Compound & Space group & Case & Functional & Remark & Result \\
\hline
NaBeP & P4/nmm & - & mBEEF & - & m$_{e}$* 0.49 m_e \\
K4Ba4AsP3 & P-43m & - & PBEsol+D3(BJ) & doubtful: it includes the strain energy of another functional's geometry & formation energy per atom -0.7 eV per atom \\
In$_{3}$PAs$_{2}$ & I4/mmm, No. 139 & - & r2SCAN meta-GGA & - & cell volume per atom 22 Å³ per atom \\
CaSb$_{2}$ZrO$_{6}$ & R3, No. 146 & - & DFT (PBEsol) & - & total (electronic + ionic) dielectric constant 11 \\
FePd & I4$_{1}$/amd, No. 141 & under biaxial strain of +0.5% in the (001) plane & DFT (PBEsol) & - & softest optical mode frequency at q = 0 (negative if unstable) 165.8 cm-1 \\
TiCo$_{3}$Ga$_{4}$ & P4/mmm, No. 123 & - & HISS & - & calculated E$_{gap}$ 0.0 eV \\
NbNi$_{4}$ & I4/m, No. 87 & - & DFT (PBEsol) & - & ρ(300 K) 42 μΩ cm \\
Ag2InSnSb2 & R3m & -2.25% uniaxial strain along [0001] & HSE06 hybrid DFT & - & calculated E$_{gap}$ 0.0 eV \\